Calculated properties

Compound  Case  Functional  Remark  Result
amorphous indium zinc oxide with an atomic In:Zn ratio of 2:1  O atom (bonded to 2 In and 2 Zn at 1.97 to 2.24 Å), non-defective cell, melt-quench realization 3  HSE06 on r²SCAN geometries  such values missed their lab check; a learned potential made the glass; the sign means little, as η is near 1  ¹⁷O quadrupole coupling constant (C_Q) -1.91 MHz
In-Ga-Zn oxide (amorphous, 4:1:1 metal atomic ratio)  O atom (bonded to 3 In and 1 Ga; 2.65 Å from the defect) at an O vacancy with one H 2.6 Å away (charge -1; as H on metal; the missing O was bonded to 3 In and 1 Zn; the metals nearest to the vacant site are Ga at 1.7 Å, In at 1.7 Å, In at 2.5 Å, In at 2.9 Å and Zn at 3.2 Å)  LAK on r²SCAN geometries  such values missed their lab check; a learned potential made the glass; metals trap two of the electrons, and in HSE06 such forms are almost never as stable as charge +1  ¹⁷O quadrupole coupling constant (C_Q) 2.42 MHz
amorphous indium gallium oxide with an atomic In:Ga ratio of 2:1  O atom (bonded to 2 In and 1 Ga at 1.85 to 2.23 Å), non-defective cell, melt-quench realization 5  DFT-r2SCAN  such values missed their lab check; a learned potential made the glass  ¹⁷O quadrupole coupling constant (C_Q) 3.33 MHz; EFG asymmetry parameter η 0.55
amorphous In-Ga-Zn oxide (In:Ga:Zn = 2:1:3)  O atom (bonded to 3 In; 3.91 Å from the defect) at interstitial H (charge -1; as H on metal; nearest metals Ga at 1.6 Å, In at 2.1 Å, In at 2.9 Å, Zn at 3.4 Å and Ga at 3.7 Å)  LAK on r²SCAN geometries  such values missed their lab check; a learned potential made the glass; usually not the lowest form at this charge; includes a lasting rearrangement of the glass  ¹⁷O quadrupole coupling constant (C_Q) 3.25 MHz
amorphous indium zinc oxide with an atomic In:Zn ratio of 5:1  O atom (bonded to 4 In; 3.25 Å from the defect) at interstitial H (charge +1; as a hydroxyl; nearest metals In at 2.6 Å, In at 2.7 Å, In at 2.8 Å, In at 2.9 Å and In at 3.0 Å)  LAK on r²SCAN geometries  such values missed their lab check; a learned potential made the glass  ¹⁷O quadrupole coupling constant (C_Q) -3.00 MHz
amorphous gallium zinc oxide with an atomic Ga:Zn ratio of 5:1  O atom (bonded to 2 Ga and 1 Zn; 3.25 Å from the defect) at an O vacancy (charge +2; the missing O was bonded to 3 Ga; nearest metals Ga at 2.2 Å, Ga at 2.3 Å, Ga at 2.4 Å, Ga at 2.9 Å and Ga at 3.3 Å)  HSE06 on r²SCAN geometries  such values missed their lab check; a learned potential made the glass  ¹⁷O quadrupole coupling constant (C_Q) 5.51 MHz
In-Ga-Zn oxide (amorphous, 1:3:6 metal atomic ratio)  O atom (bonded to 2 Ga and 1 Zn at 1.83 to 1.95 Å), non-defective cell, melt-quench realization 5  HSE06 on r²SCAN geometries  such values missed their lab check; a learned potential made the glass  ¹⁷O quadrupole coupling constant (C_Q) 5.32 MHz
In-Ga-Zn oxide (amorphous, 2:3:1 metal atomic ratio)  O atom (bonded to 2 Ga and 1 Zn at 1.82 to 1.98 Å), non-defective cell, melt-quench realization 4  HSE06 on r²SCAN geometries  such values missed their lab check; a learned potential made the glass  ¹⁷O quadrupole coupling constant (C_Q) 4.04 MHz
In-Ga-Zn oxide (amorphous, 3:1:1 metal atomic ratio)  O atom (bonded to 2 In and 2 Ga; 2.78 Å from the defect) at an O vacancy holding one H (charge +1; as H on metal; the missing O was bonded to 1 In and 2 Ga; nearest metals Ga at 1.9 Å, Ga at 2.2 Å, In at 2.8 Å, In at 3.4 Å and In at 3.5 Å)  LAK on r²SCAN geometries  such values missed their lab check; a learned potential made the glass  ¹⁷O quadrupole coupling constant (C_Q) 2.69 MHz
In-Ga-Zn oxide (amorphous, 1:1:2 metal atomic ratio)  O atom (bonded to 2 In and 1 Ga; 2.50 Å from the defect) at interstitial H (charge +1; as a hydroxyl; nearest metals Zn at 2.4 Å, In at 2.6 Å, In at 2.7 Å, Zn at 2.9 Å and Zn at 3.0 Å)  HSE06 on r²SCAN geometries  such values missed their lab check; a learned potential made the glass  ¹⁷O quadrupole coupling constant (C_Q) 4.76 MHz
amorphous In-Ga oxide (In:Ga = 1:2)  O atom (bonded to 2 In and 2 Ga; to 2 In and 1 Ga without the defect; 3.02 Å from the defect) at an O vacancy (charge +2; the missing O was bonded to 1 In and 2 Ga; nearest metals Ga at 2.1 Å, Ga at 2.2 Å, In at 2.9 Å, In at 3.3 Å and Ga at 3.4 Å)  HSE06 on r²SCAN geometries  such values missed their lab check; a learned potential made the glass  ¹⁷O quadrupole coupling constant (C_Q) 2.00 MHz
amorphous In-Ga-Zn oxide (In:Ga:Zn = 5:1:3)  O atom (bonded to 3 In and 1 Zn; 3.73 Å from the defect) at interstitial H (charge -1; as a hydroxyl; nearest metals In at 2.3 Å, Zn at 2.5 Å, In at 2.5 Å, In at 2.7 Å and Zn at 3.0 Å)  HSE06 on r²SCAN geometries  such values missed their lab check; a learned potential made the glass; metals trap two of the electrons, and in HSE06 such forms are almost never as stable as charge +1; includes a lasting rearrangement of the glass  ¹⁷O quadrupole coupling constant (C_Q) 5.01 MHz
In-Ga-Zn oxide (amorphous, 3:2:1 metal atomic ratio)  O atom (bonded to 2 In and 1 Ga; to 2 In and 2 Ga without the defect; 3.05 Å from the defect) at an O vacancy (charge 0; the missing O was bonded to 1 In, 2 Ga and 1 Zn; nearest metals Ga at 1.8 Å, In at 1.8 Å, Zn at 2.5 Å, Ga at 2.5 Å and Ga at 3.5 Å)  DFT-r2SCAN  such values missed their lab check; a learned potential made the glass  ¹⁷O quadrupole coupling constant (C_Q) 1.54 MHz; EFG asymmetry parameter η 0.40
amorphous indium zinc oxide with an atomic In:Zn ratio of 1:3  O atom (bonded to 3 In; 2.91 Å from the defect) at an O vacancy holding two H (charge +2; as one H on metal and a hydroxyl; the missing O was bonded to 1 In and 3 Zn; nearest metals In at 1.9 Å, Zn at 2.2 Å, Zn at 2.2 Å, Zn at 2.3 Å and In at 3.3 Å)  HSE06 on r²SCAN geometries  such values missed their lab check; a learned potential made the glass  ¹⁷O quadrupole coupling constant (C_Q) 5.06 MHz
amorphous gallium zinc oxide with an atomic Ga:Zn ratio of 2:1  O atom (bonded to 3 Ga and 1 Zn; 2.88 Å from the defect) at interstitial H (charge +1; as a hydroxyl; nearest metals Ga at 2.4 Å, Ga at 2.4 Å, Ga at 2.6 Å, Ga at 2.9 Å and Ga at 2.9 Å)  DFT-r2SCAN  such values missed their lab check; a learned potential made the glass; includes a lasting rearrangement of the glass  ¹⁷O quadrupole coupling constant (C_Q) -3.06 MHz; EFG asymmetry parameter η 0.56
amorphous gallium zinc oxide with an atomic Ga:Zn ratio of 1:2  O atom (bonded to 1 Ga and 3 Zn; to 1 Ga and 2 Zn without the defect; 3.78 Å from the defect) at an O vacancy (charge 0; the missing O was bonded to 4 Zn; nearest metals Zn at 1.7 Å, Zn at 1.8 Å, Zn at 2.0 Å, Zn at 3.1 Å and Zn at 3.3 Å)  LAK on r²SCAN geometries  such values missed their lab check; a learned potential made the glass  ¹⁷O quadrupole coupling constant (C_Q) 3.11 MHz